Calculated properties

When Co substituting for Cu in MgHfNiCu [F-43m] (1 in 8) is calculated with r²SCAN, the cell length a is 6.214 Å, the average nearest-neighbor distance at the 8-coordinate dopant site is 2.656 Å and the atomic volume change ΔΩ/Ω_0 is -0.627 %. We ran GGA-PBEsol on a neutral V_C center (site 2 of 3) in orthorhombic Si₃C₂Ge [C222] (24-atom cell, from the pure elements) and found that its defect formation energy is 0.40 eV. When monoclinic Ni₄PtFe [P2/m] is calculated with r²SCAN+rVV10, the electronic density of states near the Fermi level (within about 0.4 eV) is 0.794 states/eV per atom, the spin polarisation near the Fermi level is -65.13 % and the highest spin moment of any atom is 3.280 μ_B. We ran GGA-PBEsol on cubic Co₄RuZr [F-43m] and found that its total magnetic moment per atom is 1.05 Bohr magnetons per atom. We ran rVV10 on a neutral V_Bi center (site 2 of 4) in trigonal Bi₄Sb₂Se₃Te₆ [P3m1] (45-atom cell) (remark: doubtful: the moment doesn't fit the electron count, so bands are partly filled on this k-mesh) and found that its total spin magnetic moment of the cell is 1.358 μ_B and its highest spin moment of any atom is 0.238 μ_B. When a thin (11-20)-oriented layer of PtY₂Te (about 12 Å thick (on the ordered crystal's own axes)) is calculated with GGA-PBEsol, the workfunction is 3.43 eV. We ran HSE on a neutral V_Ni center (site 5 of 6) in triclinic Ni₆Pt₅ [P1] (33-atom cell, Ni-rich) (remark: doubtful: it includes the strain energy of another functional's geometry) and found that its defect formation energy is 1.69 eV. When a (110) film of FrTlCl3 (about 8 Å thick, with F for the outermost Cl) is calculated with HSEsol, the calculated E_gap is 3.03 eV. We ran HSE on the (1 0 0) facet of monoclinic InAu₄Pd [C2/m] (8.7 Å film) (remark: doubtful) and found that its electronic density of states near the Fermi level (within about 0.2 eV) is 0.442 states/eV per atom. When a neutral As-on-In antisite in Sr2InAs2 [Cc] (30-atom cell) is calculated with r²SCAN, the average outward breathing displacement of the defect's nearest neighbours is 0.079 Å and the largest displacement of a host atom is 0.460 Å. When a Mn_Fe center in tetragonal Al₃FeRu₄ [P4/mmm] (1 in 4) is calculated with r²SCAN, the electronic density of states near the Fermi level (within about 0.4 eV) is 0.576 states/eV per atom, the spin polarisation near the Fermi level is 2.59 %, the total spin magnetic moment of the cell is 0.433 μ_B and the highest spin moment of any atom is 2.912 μ_B. We ran DFT-LDA on an Au_Bi center in eulytine (Bi₄Si₃O₁₂) (1 in 8) and found that its calculated HOMO-LUMO energy gap ΔE_HL is 1.529 eV. We ran r²SCAN on a neutral V_Si center in hexagonal ZnCaSi [P6₃/mmc] (54-atom cell) and found that its average outward breathing displacement of the defect's nearest neighbours is 0.064 Å and its largest displacement of a host atom is 0.070 Å. We ran HSE12 on orthorhombic Na₄KI₅ [Immm] and found that its calculated E_gap is 4.88 eV. We ran r²SCAN on AgAuAl2O4 [P-6m2] and found that its calculated largest gap near E_F is 0.762 eV and its calculated HOMO-LUMO energy gap ΔE_HL is 0.762 eV. When the (1 1 0) facet of cubic GaLiSi [F-43m] (16.4 Å film) is calculated with r²SCAN, the calculated E_gap is 0.00 eV. We ran vdW-DF on orthorhombic NbTa₂AsP₂ [Amm2] and found that its electronic density of states near the Fermi level (within about 0.2 eV) is 0.183 states/eV per atom. We ran DFT-LDA on tetragonal ZnHg₃Se₄ [I-42m] (remark: doubtful: it includes the strain energy of another functional's geometry) and found that its heat of formation is -0.30 eV atom⁻¹. When a Nb_La center in 3R-CuLaO₂ (1 in 8) is calculated with HSE (remark: doubtful: it includes the strain energy of another functional's geometry), the substitution energy is 5.02 eV. We ran MACE-MPA-0 (machine-learned potential) on Ta6Mo5Co [Immm] and found that its compression modulus is 267 GPa. We ran HISS on a Sb_Te center in tetragonal CuSrTeF [P4/nmm] (1 in 8) and found that its calculated largest gap near E_F is 2.213 eV, its calculated HOMO-LUMO energy gap ΔE_HL is 0.000 eV and its highest spin moment of any atom is 0.192 μ_B. When the (1 0 0) facet of tetragonal V₂InYO₈ [I-4m2] (7.0 Å film) is calculated with HISS, the IP is 9.09 eV. When the (1 1 0) facet of tetragonal Mo₄VTa₅ [P4/mmm] (6.8 Å film) is calculated with HSE (remark: doubtful: it includes the strain energy of another functional's geometry), the surface energy is 2.99 J/m2. When Ru3GdB2 (P6/mmm) is measured, a = 5.508, c = 3.018 Å (hexagonal CeCo3B2 type). When hexagonal Ru₃GdB₂ [P6/mmm] is calculated with GGA-PBEsol, the cell length a is 5.469 Å and the cell length c is 2.991 Å. We ran HSE12s on the (0 1 0) facet of monoclinic AlAgSr₂ [P2₁/m] (11.6 Å film) (remark: doubtful: it includes the strain energy of another functional's geometry) and found that its surface energy is 0.61 J/m2. We ran optB88-vdW on the (11-20) facet of rhombohedral CrRbSe₂ [R-3m] (7.6 Å film) and found that its highest spin moment of any atom is 3.163 μ_B. When a Co_Ni center in cubic NiSeS [P2₁3] (1 in 8) is calculated with PET-OMat-S (machine-learned potential), the substitution energy is -0.22 eV. We ran GGA-PBEsol on the (1 0 0) facet of tetragonal AuPt₂ [I4/mmm] (5.6 Å film) and found that its workfunction is 5.43 eV. We ran r²SCAN on the (1 0 0) facet of tetragonal LaCaBa [P4/nmm] (9.8 Å film) and found that its average nearest-neighbor distance ⟨d_NN⟩ is 3.764 Å, its height difference between the highest and lowest nuclei in the film is 8.320 Å and its minimum interatomic distance is 3.390 Å. We ran r²SCAN+rVV10 on a neutral Al vacancy in TiMn2Al [P4/mmm] (32-atom cell) (remark: doubtful) and found that its electronic density of states near the Fermi level (within about 0.4 eV) is 0.624 states/eV per atom, its spin polarisation near the Fermi level is -34.74 %, its total spin magnetic moment of the cell is 29.93 μ_B and its highest spin moment of any atom is 2.810 μ_B. We ran BEEF-vdW on La3IrPt [C2/m] and found that its electronic density of states near the Fermi level (within about 0.4 eV) is 0.789 states/eV per atom. We ran r²SCAN on the (1 0 0) facet of orthorhombic Zn₅Se₂Te₃ [Imm2] (6.3 Å film) and found that its surface energy is 0.36 J/m2.